DFT results

According to r2SCAN+rVV10, one NH3 molecule in a-SiO$_{2}$ after densification (site of lowest insertion energy in one supercell, nearest atom of the unperturbed glass 1.84 Å from its center, tightest contact H–O 1.84 Å, thermal motion neglected) (remark: the glass is a bond-switching model) has a total Bader charge of the molecule of 0.03 e, a maximum bond length in the molecule of 1.030 Å, a maximum host-atom displacement of 0.68 Å and a strain energy E$_{strain}$ of the host glass of 1.87 eV.
According to r2SCAN+rVV10, one H2O molecule in porous organosilicate glass (SiCOH) with a CH3:Si ratio of 2:3 (Si$_{27}$C$_{18}$O$_{45}$H$_{54}$ model) (site of lowest insertion energy in one supercell, nearest atom of the unperturbed glass 2.69 Å from its center, tightest contact H–O 1.99 Å, thermal motion neglected) (remark: the glass is a bond-switching model) has a total Bader charge of the molecule of -0.03 e, a maximum bond length in the molecule of 0.972 Å, a maximum host-atom displacement of 0.17 Å and a strain energy E$_{strain}$ of the host glass of 0.04 eV.
At the r2SCAN+rVV10 level, one NH3 molecule in amorphous SiO$_{2}$ (OH/Si = 1/6, modeled as Si$_{36}$O$_{75}$H$_{6}$) (saddle-point configuration at one amorphous cell's Si9O9 ring bottleneck, nearest atom 1.73 Å from the center in the gas-free matrix, minimum penetrant–matrix distance H–O 1.88 Å) (remark: the glass is a bond-switching model) shows a total Bader charge of the molecule of 0.06 e, a maximum bond length in the molecule of 1.026 Å, a maximum host-atom displacement of 2.00 Å, a strain energy E$_{strain}$ of the host glass of 2.27 eV and a strain energy still stored in the matrix after removal of the gas species of 0.12 eV.
At the r2SCAN+rVV10 level, one CH4 molecule in hydrogenated amorphous silicon, with 10% H (modelled as H12Si108) (at one cell's lowest site, centred 2.53 Å from the nearest atom of the undisturbed glass, closest contact H to H 2.21 Å, at rest) (remark: a learned potential made the glass) shows a total Bader charge of the molecule of -0.04 e, a maximum bond length in the molecule of 1.095 Å, a maximum host-atom displacement of 0.09 Å and a strain energy E$_{strain}$ of the host glass of 0.02 eV.